DFT results

We ran MEAM (force field) on B2 CoAl (No. 221) and found that its volume is 11.7 Å³/atom.
We ran DFT (PBE) on cubic ReTe2 (No. 205) (-0.8% (110) biaxial strain) and found that its volume is 23.3 Å³/atom.
We ran PET-OMat-S (machine-learned potential) on trigonal ordered Cd0.5Hg0.5S0.5Se0.5 (No. 156) (+1.5% axial strain in the [11-20] direction) and found that its volume is 28.6 Å³/atom.
When monoclinic ordered In0.125Ga0.5Al0.375N (No. 8) (+1% axial strain in the [001] direction) is calculated with SevenNet-0 (machine-learned potential), the volume is 11.8 Å³/atom.